PBEsol+D3(BJ) gives CsRbSr2Sb2 [P4mm] (remark: doubtful: it includes the strain energy of another functional's geometry) an enthalpy of mixing ΔH_mix from the P4/nmm end members RbSrSb and CsSrSb of 1.822 meV/atom.